compound & symmetry & system & method & energy relative to the unstrained cell [meV/atom] & mean in-plane stress, positive in tension [GPa] \\
\hline
SC16 GaAs & Pa-3 & -3% biaxial strain in the (111) plane & DFT (LDA) & 18.45 & -4.989 \\